Computed values

thermal atomic layer deposition of Cu on Cu(111) with Cu(P(CH3)3)(acac) as precursor and (CH3)2NNH2 as co-reactant, doses: 10 Pa for 2 s then 100 Pa for 10 s, with 5 s purges, acac: acetylacetonate | a mean-field microkinetic model on optB88-vdW//rev-vdW-DF2 (worse than guessing on published processes) (remark: this model missed its lab check; the model has no sink for the precursor's carbon, so any that stays limits growth; saturation is unsure, as dense layers rebuild the surface; self-limited growth; not yet steady; growth that counts as self-limited may still rise with the dose) | net GPC (Cu, 300 °C): 8.7 atoms/nm²